Simulation summary

Q: What does r²SCAN+rVV10 give for rubidium sodium aluminum chloride (RbNaAl2Cl8) [R-3]?
A: The number of electrons in occupied 4p states per Rb atom is 6.0, the Rb 4p-band center vs. VBM (occupied states) is -8.26 eV, the number of electrons in occupied 3p states per Al atom is 1.5, the number of electrons in occupied 3p states per Cl atom is 5.5 and the Cl 3p-band center vs. VBM (occupied states) is -1.18 eV.

Q: What does r²SCAN give for Ba2AuGeSi2 [Fmmm]?
A: The number of electrons in occupied 4p states per Ge atom is 3.5, the E_F-referenced center of mass of the occupied Ge 4p partial DOS is -2.74 eV, the number of electrons in occupied 3p states per Si atom is 3.4 and the E_F-referenced center of mass of the occupied Si 3p partial DOS is -2.88 eV.